{"formula": "gas-phase reaction of WF6 with Al(N(CH3)2)3 giving W(N(CH3)2)F5 and Al(N(CH3)2)2F by ligand exchange", "xc": "r2SCAN-D4//ωB97X-D3(BJ)", "remark": "not checked against measurements", "enthalpy change at 298 K from the separated reactants to the singlet activated complex of step 1 of 2 [kJ mol⁻¹]": -17.5}
{"formula": "Ag", "sg": "Fm-3m", "case": "unsupported (111) film with a thickness of 0.95 nm, made, thickness 4 ML, temperature 300 K, current direction [1-21]", "xc": "PBEsol on rescaled r2SCAN geometries", "remark": "not checked against measurements", "ballistic conductance per unit width for a Fermi level shift of -0.2 eV [G₀/nm]": 10.6, "ballistic conductance per unit width for a Fermi level shift of -0.1 eV [G₀/nm]": 10.8, "ballistic conductance per unit width for a Fermi level shift of +0.1 eV [G₀/nm]": 10.8, "ballistic conductance per unit width for a Fermi level shift of +0.2 eV [G₀/nm]": 10.8}
{"formula": "scission of AlFI* into AlI* and F* on γ-TiAl(110) terminated by Al", "xc": "optB88-vdW//rev-vdW-DF2", "remark": "this method puts whole depositions too far uphill", "reaction energy relative to isolated adsorbed species, without coadsorbate interactions [eV]": 0.35}
{"formula": "the reaction CH3CH2CH2* → CH3CH2CH* + H* on Rh(211)", "xc": "harmonic transition-state theory on RPBE//rev-vdW-DF2", "log10 of the forward rate coefficient in s⁻¹ at 200 °C": 10.4, "log10 of the forward rate coefficient in s⁻¹ at 300 °C": 10.9, "log10 of the forward rate coefficient in s⁻¹ at 400 °C": 11.3, "log₁₀(k_−1/s⁻¹), reverse step, per site with θ = 1 for each reacting adsorbate, T = 300 °C": 8.3}
{"formula": "M-phase (P21/c) Hf0.5Zr0.5O2 (-111) film with 5 layers of metal ions and vacuum on both sides", "case": "alternating planes of hafnium and zirconium, 1 by 2 cell, pristine surfaces", "xc": "r2SCAN+rVV10", "remark": "not checked against measurements", "average Bader charge per cation in cation layer 1 from each surface, both sides averaged [e]": 2.63, "average Bader charge per cation in cation layer 2 from each surface, both sides averaged [e]": 2.67, "average Bader charge per cation in cation layer 3 from each surface, both sides averaged [e]": 2.67}
{"formula": "non-crystalline In-Zn oxide of metal composition In:Zn = 1:5", "case": "O atom (neighbours Zn at 2.03 Å (which has 4 O), In at 2.15 Å (5 O), In at 2.21 Å (5 O), In at 2.28 Å (6 O); 2.7 Å from the defect) at an O vacancy (charge 0; the missing O was bonded to 1 In and 3 Zn; nearest metals Zn at 1.7 Å, Zn at 1.8 Å, Zn at 2.1 Å, In at 2.2 Å and Zn at 2.9 Å)", "xc": "r2SCAN", "remark": "not checked against measurements; a learned potential made the glass; it may ionize in a larger cell; with the core hole its sign may differ", "initial-state O 1s core-level shift (CLS) from the mean O binding energy in the defect-free film [eV]": 0.57, "O 1s binding energy shift without final-state effects, relative to the same atom in the absence of the defect [eV]": 0.47}
{"formula": "the gas-phase dissociative ionization e⁻ + ZrCp(NH2) → Zr(NH2) + Cp⁺ + 2 e⁻", "xc": "B2GP-PLYP-D3(BJ)//ωB97X-D3(BJ)", "remark": "not checked against measurements; a ground state's spin is unsure; spin-contaminated", "0 K thermochemical limit for the reaction [eV]": 12.88}
{"formula": "w-AlN with a 180° domain wall on (31-40)", "case": "IDB* wall with one kink per 3.5 unit cells, moving by kink propagation, +4% biaxial strain in the basal plane", "xc": "HSE06 on r2SCAN+rVV10 geometries", "remark": "not checked against measurements; small changes of the gap are unreliable", "calculated band gap (of a single domain, on the supercell's k-mesh) [eV]": 4.79, "calculated band gap (with the walls, on the supercell's k-mesh) [eV]": 4.70, "valence-band offset relative to a single domain [eV]": 0.07, "change in conduction band minimum from the single-domain value [eV]": -0.03}